Q: What does HSE06 give for neutral interstitial H in Al2 Zn13 in R-3m (30-atom cell, Al-rich) (remark: doubtful: it includes the strain energy of another functional's geometry)?
A: The defect formation enthalpy ΔHf is 1.54 eV.

Q: What does r²SCAN+rVV10 give for a neutral Sc vacancy (site 2 of 3) in Al1 N6 Sc5 in Cmmm (24-atom cell, from the pure elements) (remark: doubtful: it includes the strain energy of another functional's geometry)?
A: The defect formation enthalpy ΔHf is 10.10 eV.

Task: estimate the rev-vdW-DF2 result for a neutral Rh vacancy in Rh4 Si1 Sn1 Zn2 in P4/mmm (32-atom cell, from the pure elements) (remark: doubtful: it includes the strain energy of another functional's geometry).
Answer: defect formation enthalpy ΔHf 1.26 eV

Task: estimate the OFR2 result for neutral interstitial O in sudovikovite (platinum diselenide) (27-atom cell, Se-rich) (remark: doubtful: it includes the strain energy of another functional's geometry).
Answer: defect formation enthalpy ΔHf -0.03 eV

Q: What does PBEsol give for a neutral Se vacancy in a sheet of Cl1 Sc1 Se1 (36-atom cell, from the pure elements)?
A: The defect formation enthalpy ΔHf is 3.73 eV.

Task: estimate the r²SCAN result for a neutral Ti-on-V antisite (next to 4 Ir and 4 V) in TiV2Ir in F-43m (32-atom cell, from the pure elements).
Answer: defect formation enthalpy ΔHf -0.13 eV

Task: estimate the optB86b-vdW result for a neutral Ga vacancy in BaGaAl in P4/nmm (24-atom cell, from the pure elements) (remark: doubtful: it includes the strain energy of another functional's geometry).
Answer: defect formation enthalpy ΔHf 2.05 eV

Task: estimate the r²SCAN+rVV10 result for a neutral Al vacancy in Al2 In1 Ir2 Ni1 Ti3 in Amm2 (27-atom cell, from the pure elements).
Answer: defect formation enthalpy ΔHf 3.32 eV

Task: estimate the HSE06 result for a neutral vanadium vacancy (site 1 of 2) in Mn1 O8 V3 Zn2 in C2/m (28-atom cell, from the pure elements) (remark: doubtful: it includes the strain energy of another functional's geometry).
Answer: defect formation enthalpy ΔHf 6.38 eV

Q: What does r²SCAN+SOC give for a neutral Au-on-Al antisite defect (site 2 of 3) in Al4 Au3 Mg1 Sr2 in P-4m2 (30-atom cell, from the pure elements) (remark: doubtful: it includes the strain energy of another functional's geometry)?
A: The defect formation enthalpy ΔHf is 0.63 eV.

Q: What does r²SCAN give for a neutral Se vacancy (site 1 of 3) in Pb5 Se3 Sn1 Te3 in Cm (36-atom cell, from the pure elements)?
A: The defect formation enthalpy ΔHf is 2.58 eV.

Task: estimate the r²SCAN result for a neutral Cu-on-Ni antisite defect in Cu7 Ni2 in P-62m (27-atom cell, Ni-rich).
Answer: defect formation enthalpy ΔHf -0.31 eV

Task: estimate the r²SCAN+D3(BJ)-ATM result for a neutral Ga vacancy (site 4 of 5) in Al1 As5 Ga5 Sb1 in Pm (24-atom cell, from the pure elements) (remark: doubtful: it includes the strain energy of another functional's geometry).
Answer: defect formation enthalpy ΔHf 2.61 eV

Task: estimate the r²SCAN+D4 result for a neutral Ag vacancy in MgAgCl3 in R-3 (40-atom cell, from the pure elements).
Answer: defect formation enthalpy ΔHf 1.18 eV

Q: What does mBEEF give for a neutral Ir self-interstitial in Ir2 Si2 Sr1 in I4/mmm (25-atom cell, from the pure elements) (remark: doubtful: it includes the strain energy of another functional's geometry)?
A: The defect formation enthalpy ΔHf is 2.29 eV.

Task: estimate the MACE-MPA-0 (machine-learned potential) result for a neutral N vacancy (next to 2 Ni) in Ca2CoNiN2 in Pmmm (24-atom cell, from the pure elements).
Answer: defect formation enthalpy ΔHf 2.85 eV

Task: estimate the PBEsol result for a neutral As-on-P antisite defect (site 6 of 6) in As1 Nb3 P3 Ta1 in Cm (32-atom cell, from the pure elements).
Answer: defect formation enthalpy ΔHf 0.86 eV

Q: What does PBEsol give for a neutral Se-on-Pb antisite defect (next to 4 S and 2 Se) in Pb4 S3 Se1 in Fmm2 (32-atom cell, from the pure elements)?
A: The defect formation enthalpy ΔHf is 2.34 eV.

Q: What does r²SCAN give for a neutral Ga vacancy (site 1 of 2) in Al1 As5 B2 Ga2 in R3m (30-atom cell, from the pure elements)?
A: The defect formation enthalpy ΔHf is 2.39 eV.

Q: What does HSE06 give for a neutral La vacancy (next to 1 Sb, 3 Se and 2 Sn) in La4SnSbSe2 in P2/m (32-atom cell, from the pure elements) (remark: doubtful: it includes the strain energy of another functional's geometry)?
A: The defect formation enthalpy ΔHf is 4.06 eV.

Task: estimate the r²SCAN result for a neutral As-on-Mn antisite defect in As2 Ba1 Mn2 O1 in P4/mmm (24-atom cell, from the pure elements) (remark: doubtful: it includes the strain energy of another functional's geometry).
Answer: defect formation enthalpy ΔHf 3.18 eV

Task: estimate the r²SCAN+D3(BJ) result for neutral interstitial O in Mo2 S8 V1 W1 in P-6m2 (36-atom cell, from the pure elements).
Answer: defect formation enthalpy ΔHf 1.03 eV

Q: What does r²SCAN+rVV10 give for a neutral O vacancy (next to 1 Te) in Ba2 La2 Ni1 O12 Te2 in R-3 (38-atom cell, from the pure elements) (remark: doubtful: it includes the strain energy of another functional's geometry)?
A: The defect formation enthalpy ΔHf is 2.82 eV.

Task: estimate the PBEsol result for a neutral Nb vacancy (next to 3 Cu, 1 Ru and 4 W) in Cu1 Nb4 Ru1 W2 in R-3m (32-atom cell, from the pure elements).
Answer: defect formation enthalpy ΔHf 3.37 eV